Calculated properties

Calculations on zirconium at the tungsten position (site 2 of 2) in monoclinic Mo7Pt3W2 [Pm] (on 1 of 4 sublattice sites) with hybrid DFT (HSE06) yield an average DOS within approximately ±0.4 eV of the Fermi level of 0.642 states/eV per atom.